DFT results

Crystal	Method	Remark	Electronic dielectric constant	Static dielectric constant
amorphous Sb32As28S40	r2SCAN+rVV10	a learned potential made the glass	10.5	19.2